First-principles data

gaseous MgBr(OH), name: bromo(hydroxo)magnesium by ωB97X-D3(BJ) -> Mg-Br distance 2.319 Å, Mg-O distance 1.752 Å, Br-Mg-O angle 180 degrees